the HfN4TiZr2 (010) surface in C2/m, no. 12 (7.9 Å film) was studied in SOGGA, where its WF equals 3.21 eV.

Within GGA-PBEsol, the Ga3Ir2RhZr3 (10-10) surface in P-62m, no. 189 (18.6 Å film) is found to have a WF of 4.16 eV.

Within r²SCAN+D3(BJ), the IrScSn (10-10) surface in P-62m, no. 189 (13.0 Å film) is found to have a WF of 4.10 eV.

The (110) surface of TiVRhGa in F-43m (6.5 Å film) was studied in HSE (remark: doubtful: this k-mesh is coarse for a metal), where its WF equals 4.41 eV.

Within HISS, the (010) surface of Ag5Sn in C2/m (8.8 Å film) (remark: doubtful) is found to have a WF of 3.77 eV.

the FePt3 (0001) surface in P63/mmc, no. 194 (8.9 Å film) was studied in TASK, where its WF equals 5.10 eV.

the D019 Ir3W (10-11) surface (6.4 Å film) was studied in HSE, where its WF equals 4.76 eV.

Within LDA, the (100) surface of Mg2Au2Ag3 in C2/m (8.8 Å film) is found to have a WF of 3.43 eV.

the Mn4Nb5W (101) surface in P4/mmm, no. 123 (6.0 Å film) was studied in HSE (remark: doubtful: the cells may be in different spin or electronic states, so their differences needn't come from the stated change), where its WF equals 4.03 eV.

The (100) surface of Au3Ag8 in C2/m (13.1 Å film) was studied in GGA-PBEsol, where its WF equals 4.48 eV.

Within GGA-PBEsol, a thin film exposing the (001) face of Nb2W (about 10 Å thick, with Mo for the outermost Nb) is found to have a WF of 3.96 eV.

the Mg2Pd3Pt (010) surface in Cmmm, no. 65 (18.2 Å film) was studied in HSE, where its WF equals 4.39 eV.

A (111) film of YbIn3 (about 8 Å thick, with Pb for the outermost In) was studied in MS-B86bl (remark: doubtful), where its WF equals 3.57 eV.

Within r²SCAN, the (101) surface of IrNiSn4 in P4/mmm (3.6 Å film) is found to have a WF of 4.20 eV.

the CaFeIrP2 (100) surface in I-4m2, no. 119 (7.8 Å film) was studied in r²SCAN (remark: doubtful: the cells may differ in a second way, such as a distortion that only some of them made, so their differences needn't come from the stated change), where its WF equals 4.10 eV.

Within PBEsol+SOC, the NTaV2 (001) surface in C2/m, no. 12 (5.6 Å film) is found to have a WF of 3.61 eV.

Within TM, the Ca2Pd6Sn (0001) surface in P-3m1, no. 164 (6.0 Å film) is found to have a WF of 4.44 eV.

Within rVV10, a two-dimensional crystal of Se10Sn2TaTi2 in C2/m, no. 12 (2 layers) is found to have a WF of 5.59 eV.

Within LDA, the Bi2HgSn2 (100) surface in P-1, no. 2 (13.2 Å film) is found to have a WF of 4.23 eV.

Within HSE, a thin film exposing the (001) face of AuBiTe (about 10 Å thick (on the ordered crystal's own axes), with As for the outermost Bi) (remark: doubtful: this k-mesh is coarse for a metal) is found to have a WF of 4.75 eV.

Within HSE, the (11-20) surface of Ba2Pt2Al in R-3m (6.5 Å film) is found to have a WF of 2.27 eV.

the Ga3LaZn (001) surface in P21/m, no. 11 (5.7 Å film) was studied in HISS (remark: doubtful), where its WF equals 3.69 eV.

Within r²SCAN+D3(BJ)-ATM, the C2SSeTi4 (11-20) surface in P-6m2, no. 187 (4.8 Å film) is found to have a WF of 3.95 eV.

The (100) surface of BaPdCuSb2 in P4/nmm (7.0 Å film) was studied in TM, where its WF equals 3.91 eV.